Simulation summary

At the r2SCAN+D3(BJ) level, SiC in P63/mmc shows a unit-cell parameter a of 3.072 angstrom, a c-axis lattice parameter of 7.918 angstrom, a theoretical density of 2.058 g/cc and a mean NN distance of 1.773 angstrom. When SiC (phase not stated) is measured, the density is 3.2 g/cm³ (fiber).